With HISS, we obtain for a near-interface O vacancy in polar-face SiO2/4H-SiC interface model 3 (2.7 Å into the amorphous SiO2 from interface 1, the Si face, (0001), of 4H-SiC against SiO2, at a site bonded to 2 Si, Fermi level at the VBM of 4H-SiC, against O2 molecules) (remark: one site in one model; not checked against measurements) a formation energy of the +2 charge state of 3.67 eV, a formation energy of the +1 charge state of 5.16 eV and a formation energy of the 0 charge state of 5.62 eV.
With rev-vdW-DF2, we obtain for AlH(N(CH3)3) adsorbed on Al-terminated Ni2Al3(10-11) (remark: this method missed its lab check) an energy of formation from Al(s), CH4(g), NH3(g) and H2(g) of 1.38 eV.
With rev-vdW-DF2, we obtain for EtCp adsorbed on Rh(100) (remark: this method missed its lab check) a formation energy w.r.t. CH4(g) + H2(g) of 4.18 eV.
With r²SCAN+rVV10//rev-vdW-DF2, we obtain for Ir(100) with adsorbed IrF (remark: the same calculation in rev-vdW-DF2 missed its lab check) a formation energy w.r.t. Ir(s) + HF(g) + H2(g) of -0.25 eV.